DFT results

[DFT-PBEsol] monoclinic CdHgZn6Te8 (space group #8), -3% uniaxial strain along [010]: hole mass (harmonic mean over directions) = 0.183 m_e, energy relative to the unstrained cell = 4.999 meV/atom, uniaxial stress, positive in tension = -1.771 GPa
[TASK] monoclinic O2IF (space group #9) (remark: doubtful): hole mass (harmonic mean over directions) = 2.450 m_e
[EV93] monoclinic C10H8BrN3O2 (space group #11), +1% biaxial strain in the (001) plane (remark: doubtful: the k-points may have missed a band edge, or a crossing of bands): hole mass (harmonic mean over directions) = 6.225 m_e
[r2SCAN+rVV10] In2GeCl6 (space group P-3m1): hole mass (harmonic mean over directions) = 1.003 m_e
[DFT (r2SCAN)] rhombohedral Sc3InAlN5 (space group #160), at 6 GPa: hole mass (harmonic mean over directions) = 0.654 m_e
[DFT-PBEsol] cubic RbBaP (space group #216) (remark: doubtful): hole mass (harmonic mean over directions) = 1.127 m_e
[GLLB-SC] tetragonal tungsten trioxide (space group #129), +6.75% shear strain between [100] and [001] (remark: doubtful): hole mass (harmonic mean over directions) = 1.498 m_e
[rev-vdW-DF2] alpha-tin selenide (space group #62), +3.38% shear strain between [010] and [001]: hole mass (harmonic mean over directions) = 0.265 m_e, energy relative to the unstrained cell = 3.635 meV/atom, shear stress = 1.264 GPa; vs experiment: unstrained SnSe (orthorhombic, distorted NaCl, Pnma): hole mass = 0.15 m_e